Simulation summary

| compound | symmetry | case | method | remark | result |
|---|---|---|---|---|---|
| arsenopyrite-type RuSbTe | - | - | r2SCAN with spin–orbit coupling | The undoped crystal's own electrons and holes change the coefficient by 10 μV/K or more up to 10¹⁸ per cm³ at 600 K and up to 10¹⁹ at 900 K, and the second set's often at heavier doping and lower temperature too. Those values hang on the gap, and on giving electrons and holes the same relaxation time. r2SCAN usually makes a gap too narrow. HSE06 gives these bands a gap of 1.05 eV | intrinsic σ/τ at 600 K 0.011 ×10¹⁸ per Ω m s; intrinsic σ/τ at 900 K 0.18 ×10¹⁸ per Ω m s |
| TaTeO5 | P1 | - | r²SCAN | - | NLO coefficient d_powder 12.1 pm/V; maximum SHG coefficient d for parallel pump and harmonic polarizations 22.8 pm/V; Miller coefficient 0.170 pm/V |
| CoPSe | Pbca | CB electrons | r2SCAN with spin–orbit coupling | The undoped crystal's own electrons and holes change the coefficient by 10 μV/K or more up to 10¹⁹ per cm³ at 900 K, and the second set's often at heavier doping and lower temperature too. Those values hang on the gap, and on giving electrons and holes the same relaxation time. r2SCAN usually makes a gap too narrow. HSE06 gives these bands a gap of 1.45 eV | maximum PF/τ at 300 K with a Seebeck coefficient of at least 100 μV/K in magnitude 12 ×10¹⁰ W/(m K² s) |
| TiO2-II | Pbcn | at 300 K | r²SCAN | - | wavenumber below which vibrational modes carry 50% of the heat current 105 cm⁻¹; wavenumber below which vibrational modes carry 90% of the heat current 317 cm⁻¹ |
| Cu2ZrS3 | C2/m | - | r²SCAN | has imaginary modes | most negative vibrational frequency of the lattice -37 cm⁻¹; maximum phonon frequency 376 cm⁻¹; maximum longitudinal phonon frequency at the Gamma point 369 cm⁻¹ |
| CuF3 | R-3c | at 600 K | r²SCAN | - | lattice thermal conductivity κL 7.0 W m-1 K-1; phonon thermal conductivity of the isotopically pure crystal 7.0 W m-1 K-1; lattice thermal conductivity at a crystallite size of 100 nm 5.8 W m-1 K-1; lattice contribution to the thermal diffusivity 2.0 mm²/s; CV per unit volume 3.54 MJ/(m³ K); anharmonic phonon line width in % of frequency (heat-capacity-weighted average) 3.2 |
| WSb2O6 | P21 | at 600 K | r²SCAN | - | median mean free path of heat carriers 5.0 nm; median group velocity of heat-carrying phonons 2.0 km/s; median phonon lifetime (heat-carrying modes) 2.9 ps |
| TiCoP | Pnma | holes | r2SCAN with spin–orbit coupling | The undoped crystal's own electrons and holes change the coefficient by 10 μV/K or more up to 10²¹ per cm³ at 300 K, up to 10²¹ at 600 K and up to 10²¹ at 900 K, and the second set's often at heavier doping and lower temperature too. Those values, of which some even have their sign reversed, hang on the overlap, and on giving electrons and holes the same relaxation time. r2SCAN can close a real gap. HSE06 gives these bands no gap | absolute Seebeck coefficient S(T = 600 K) at doping level N = 1e+18 cm⁻³ -7 μV/K; absolute Seebeck coefficient S(T = 600 K) at doping level N = 1e+19 cm⁻³ -6 μV/K; absolute Seebeck coefficient S(T = 600 K) at doping level N = 1e+20 cm⁻³ -2 μV/K; absolute Seebeck coefficient S(T = 600 K) at doping level N = 1e+21 cm⁻³ 35 μV/K |
| Li5ReO6 | C2/m | - | r²SCAN | - | static εr 20.3 |
| PdAu2Zn2 | R-3m | - | PBEsol with spin–orbit coupling | - | bulk resistivity at room temperature 8.7 micro-ohm cm |
| bradleyite (Na3Mg(CO3)(PO4)) | - | at 300 K | r²SCAN | - | grain-interior phonon thermal conductivity parallel to a at 100 nm grain size 1.5 W m-1 K-1; lattice thermal conductivity along the b axis within a single 100 nm grain 1.9 W m-1 K-1; κL along c in a single 100 nm grain 1.6 W m-1 K-1 |
| L12 FePd3 | Pm-3m | - | r²SCAN | - | Raman scattering efficiency S of the strongest mode 0 ×10⁻⁹ per cm per sr; total Raman efficiency S_tot 0 ×10⁻⁹ per cm per sr |
| Ca2Pt3Zn | R-3m | - | r²SCAN | - | phonon energy at 50% accumulation of the 77 K electrical resistivity 10 meV |
| mullite-type Bi2Ga2Al2O9 | - | - | r²SCAN | - | average on-site force constant of Bi 245 N/m; average on-site force constant of Ga 293 N/m; average on-site force constant of Al 411 N/m; average on-site force constant of O 237 N/m |
| Rb2MnSe2 | Ibam | - | r2SCAN+rVV10 | - | one-dimensional rms displacement of Rb atoms at 0 K 0.055 Å; one-dimensional rms displacement of Mn atoms at 0 K 0.050 Å; one-dimensional rms displacement of Se atoms at 0 K 0.050 Å |
| Be(H2PO2)2 | P41212 | hole transport | HSE06 with spin–orbit coupling | - | absolute Seebeck coefficient S(T = 600 K) at doping level N = 1e+18 cm⁻³ 748 μV/K; absolute Seebeck coefficient S(T = 600 K) at doping level N = 1e+19 cm⁻³ 550 μV/K; absolute Seebeck coefficient S(T = 600 K) at doping level N = 1e+20 cm⁻³ 352 μV/K; absolute Seebeck coefficient S(T = 600 K) at doping level N = 1e+21 cm⁻³ 160 μV/K |